Calculated properties

Hf3NbAl2 (P-3m1, trigonal), (10-10) surface plane, 8.3 Å film by r²SCAN+D3(BJ) => surface energy 2.52 J/m2